Within r²SCAN with the gap of HSE06, with independent particles, TlSr$_2$BiO$_6$ in C2/m is found to have a film's extinction coefficient k at 248 nm of 0.57 and a film's refractive index n at 248 nm of 2.16.